Calculated properties

1. tetragonal scheelite bismuth vanadate (space group I4_1/a): PET-OMAD-S (machine-learned potential) bulk modulus 131 GPa; vs observed: BiVO4 (C2/c): bulk modulus = 150 GPa
2. Ni6Ga4MgAl (space group I4/mmm): MACE-MPA-0 (machine-learned potential) bulk modulus 143 GPa